Computed values

Within PBEsol, a (110)-oriented surface of orthorhombic PbSn2S2Se in Cmc2_1, no. 36 (5.7 Å film) is found to have a calculated band-gap energy of 1.7 eV.

hexagonal Cd3S2Se in P6_3mc, no. 186 was studied in PBEsol, where its volume equals 26 A^3/atom.

orthorhombic Cu4Zn2SiGeS8 in Amm2, no. 38 was studied in PBEsol, where its CBM effective mass equals 0.18 m_e.

Within r2SCAN, monoclinic SrC2 in C2/m, no. 12 is found to have a CBM effective mass of 0.53 m_e.